Simulation summary

MgTaPd₆ [P4/mmm, #123] by SevenNet-0 (machine-learned potential) => E_f -0.54 eV per atom